Compound	Space group	Theory	Bulk modulus [GPa]
NaCaP	F-43m	PET-OMat-S (machine-learned potential)	37